First-principles data

According to G0W0 with the Bethe-Salpeter equation (from r2SCAN), spinel CdAl2O4 has a computed optical gap E_opt from G_0W_0 plus the Bethe-Salpeter equation of 5.11 eV, a G0W0-BSE energy of the first direct exciton of 5.11 eV and a computed Eb of the optical-gap exciton of 0.33 eV.

At the G0W0 with the Bethe-Salpeter equation (from r2SCAN) level, Ca5Ga6O14 (Cmc2_1) shows a computed optical gap E_opt from G_0W_0 plus the Bethe-Salpeter equation of 5.34 eV, a G0W0-BSE energy of the first direct exciton of 5.34 eV and a computed Eb of the optical-gap exciton of 0.48 eV.

According to G0W0 with the Wannier-Mott model (from r2SCAN), CaB2C6 (Fmm2) (remark: with the binding by the Wannier-Mott model) has a computed optical gap E_opt from G_0W_0 plus the Bethe-Salpeter equation of 1.02 eV and a G0W0-BSE energy of the first direct exciton of 1.02 eV.

At the G0W0 with the Bethe-Salpeter equation (from r2SCAN) level, YBO3 (Pnma) shows a computed optical gap E_opt from G_0W_0 plus the Bethe-Salpeter equation of 6.85 eV, a G0W0-BSE energy of the first direct exciton of 6.86 eV and a computed Eb of the optical-gap exciton of 0.83 eV.

According to G0W0 with the Bethe-Salpeter equation (from r2SCAN), Al4HfO8 (C2/m) has a computed optical gap E_opt from G_0W_0 plus the Bethe-Salpeter equation of 5.57 eV, a G0W0-BSE energy of the first direct exciton of 5.62 eV and a computed Eb of the optical-gap exciton of 1.28 eV.

At the G0W0 with the Wannier-Mott model (from r2SCAN) level, Zn4BeS5 (I-4) (remark: with the binding by the Wannier-Mott model) shows a computed optical gap E_opt from G_0W_0 plus the Bethe-Salpeter equation of 4.16 eV and a G0W0-BSE energy of the first direct exciton of 4.16 eV.

At the G0W0 with the Bethe-Salpeter equation (from r2SCAN) level, MgAl10O16 (R3m) shows a computed optical gap E_opt from G_0W_0 plus the Bethe-Salpeter equation of 7.61 eV and a computed Eb of the optical-gap exciton of 0.56 eV.

According to G0W0 with the Bethe-Salpeter equation (from r2SCAN), InNbO4 (P2/c) (remark: estimated for the indirect exciton, with the direct one at 4.64 eV) has a computed optical gap E_opt from G_0W_0 plus the Bethe-Salpeter equation of 4.49 eV.

According to G0W0 with the Bethe-Salpeter equation (from r2SCAN), Mg3WN4 (Pmn2_1) (remark: estimated for the indirect exciton, with the direct one at 4.43 eV) has a computed optical gap E_opt from G_0W_0 plus the Bethe-Salpeter equation of 4.21 eV.

At the G0W0 with the Bethe-Salpeter equation (from r2SCAN) level, RbLiP2O6 (Fdd2) shows a computed optical gap E_opt from G_0W_0 plus the Bethe-Salpeter equation of 7.83 eV, a G0W0-BSE energy of the first direct exciton of 7.83 eV and a computed Eb of the optical-gap exciton of 1.27 eV.

According to G0W0 with the Bethe-Salpeter equation (from r2SCAN), CdI2-type NiO2 (remark: estimated for the indirect exciton, with the direct one at 1.90 eV) has a computed optical gap E_opt from G_0W_0 plus the Bethe-Salpeter equation of 1.67 eV.

According to G0W0 with the Bethe-Salpeter equation (from r2SCAN), BeAl2SiN4 (Pmn2_1) has a computed optical gap E_opt from G_0W_0 plus the Bethe-Salpeter equation of 6.83 eV, a G0W0-BSE energy of the first direct exciton of 6.87 eV and a computed Eb of the optical-gap exciton of 0.42 eV.